First-principles data

formula; space group; functional; remark; mixing enthalpy (reference states: Co and Cu, both in space group Fm-3m) [meV per atom]
tetragonal CoCu intermetallic; #123; RPBE; doubtful: the cell and its end members may not have kept one structure; 159.1